| Formula | Symmetry | System | Functional | Remark | Surface formation energy [J/m²] |
|---|---|---|---|---|---|
| ThPt12 | No. 166 | (0001) facet | r²SCAN | - | 1.49 |
| Ni11Fe2O14 | P-1 | (121) surface | r²SCAN | - | 1.09 |
| CuGeO3 | No. 137 | (001) facet | r²SCAN+U+rVV10 | - | 0.32 |
| Ba2GaHfO5F | I4mm | (114) surface | r²SCAN | - | 1.17 |
| GdY17FeGa5O36 | Cm | (010) surface | r²SCAN | - | 1.59 |
| W2N3 | No. 193 | (20-23) facet | r²SCAN | - | 2.63 |
| ThTaN3 | No. 62 | (100) facet | r²SCAN | - | 1.52 |
| orthorhombic CsPbBr3 | - | (110) facet | r²SCAN+rVV10 | - | 0.28 |
| K11Zr24N36 | P-31m | (0001) surface | r²SCAN | - | 1.72 |
| SrMgSbI | No. 156 | (01-12) facet | r²SCAN | - | 0.32 |
| SrNdAlGeO6 | No. 146 | (10-14) facet | r²SCAN | - | 1.52 |
| V2W | No. 164 | (21-30) facet | r²SCAN | - | 3.12 |
| In3AlAs4 | R3m | (11-23) surface | r²SCAN | may be polar | 0.77 |
| KTaN2 | No. 129 | (001) facet | r²SCAN+rVV10 | - | 0.34 |
| ThTe3 | No. 63 | (010) facet | r²SCAN+D4 | - | 0.16 |
| NaAgCl2 | No. 166 | (01-15) facet | r²SCAN | - | 0.33 |